Task: estimate the rev-vdW-DF2 result for Cu(dmap)2 adsorbed on Al-terminated θ-CuAl2(001) precovered with 16.4 H per nm² (1.83 nm² cell, dmap: 1-dimethylamino-2-propoxide) (remark: the surface itself rearranges; a bond is so stretched that an adsorbate may be little more than its pieces; the layer rearranges into a higher form than its reference, and a lower one may exist; an adsorbed state may be short-lived; it may split as it lands; may include a further rebuilding of the surface).
Answer: maximum C-N bond length within the adsorbate 1.50 Å and r(Cu–N) within the adsorbate 2.08 Å